Calculations on the gas-phase reaction AsCl3 + HF → AsFCl2 + HCl with transition-state theory on r2SCAN-D4//PBE0-D3(BJ) (remark: not checked against measurements; the barrier from the reactants' complex may be much higher) yield a base-10 logarithm of the per-molecule reaction rate in s⁻¹ at 200 °C and p(co-reactant) = 100 Pa of -6.1, a base-10 logarithm of the per-molecule reaction rate in s⁻¹ at 300 °C and p(co-reactant) = 100 Pa of -4.5 and a base-10 logarithm of the per-molecule reaction rate in s⁻¹ at 400 °C and p(co-reactant) = 100 Pa of -3.3. With r2SCAN+rVV10, we obtain for In adatom on a free-standing 1T-PtS2 monolayer containing a single top-layer S vacancy (where it lands from above, in a periodic sheet of 47 atoms) a highest occupied level relative to vacuum on the atom side of -5.49 eV and a LUMO level, with the atom-side vacuum level as zero of -4.93 eV. With ωB97M-V//r2SCAN+rVV10, we obtain for iPrOH adsorbed on Si(100)-(2×1), with one NH2 and one H on each dimer, and every NH2 on the same side of the row (coverage 0.85 per nm², intact) (remark: not checked against measurements) an E_ad (negative values indicate attraction to the surface) of -0.65 eV. With HISS, we obtain for a threefold-coordinated Ga atom with one dangling bond and three N neighbours, near the interface between Si3N4 and the polar faces of GaN (0.6 Å into the GaN from interface 1, the Ga face, (0001), of GaN against Si3N4, total charge +1, reaction: Ga-H + H on an anion → bare Ga + H2) (remark: one path at one site in one model; not checked against measurements) an initial-state energy relative to an isolated neutral dangling bond, gas-phase H2 and a hole at the valence-band maximum of GaN of -4.08 eV, a ΔE of the transition state vs. lone neutral DB, free H2 and one hole at E_VBM(GaN) of -2.62 eV and an energy of the reaction end point, taking the isolated charge-neutral dangling bond plus H2(g) plus a hole at the GaN VBM as zero of -3.08 eV. Calculations on Rh [Fm-3m] (in compression along [100], other stresses relaxed) with DFT (PBEsol) (remark: not checked against measurements; in r2SCAN an instability sets in before the peak) yield an ideal compressive strength (first maximum of the true stress) of 33.9 GPa and an engineering compression strain ε_peak corresponding to the peak stress of 12 %. Calculations on the (101) surface of ferroelectric orthorhombic Hf0.5Zr0.5O2 (Pca2_1) (polar axis c, with water at a chemical potential of -1.5 eV from a free molecule's energy at 0 K, lowest termination found, mean of both sides, with H⁺ taken off on the polarization's positive face and H⁺ added on its negative one) with r2SCAN+rVV10 (remark: not checked against measurements) yield a water coverage of 5.4 H2O per nm². Calculations on c-C(CHC)CCHCHCCH(O)/Ru(10-15) with rev-vdW-DF2 (remark: this method missed its lab check) yield a formation energy referenced to gas-phase CH4, H2O and H2 of 8.03 eV. Calculations on the reaction O-H* + O-AlEt2* → (O)2AlEt* + C2H6 (later ligand exchange; following O-H* + AlEt3 → O-AlEt2* + C2H6; the grafted Al is bonded to one O and one OH of the surface) on amorphous InGaZnO4 with 6.9 OH per nm² (1.16 nm² cell) with r2SCAN+rVV10 (remark: one patch of a glass that a learned potential made; other bonds change too; the saddle covers only part of the step) yield a ΔZPE‡ from the initial state of the path of -0.10 eV.